GGA-PBEsol gives Fe3Co5 (space group Pmm2) (-0.8% biaxial strain in the (010) plane) (remark: doubtful) an average DOS within approximately ±0.2 eV of the Fermi level of 1.697 states/eV per atom, a near-E_F spin polarization of 28.55 %, a maximum site-projected spin moment of 1.446 μB, an energy difference ΔE with respect to the unstrained lattice of 2.111 meV atom⁻¹ and an average in-plane stress (σ_xx + σ_yy)/2 (tensile > 0) of -4.263 GPa.
GGA-PBE gives Hg3BN3 (space group P4/mmm) an average DOS within approximately ±0.2 eV of the Fermi level of 0.209 states/eV per atom.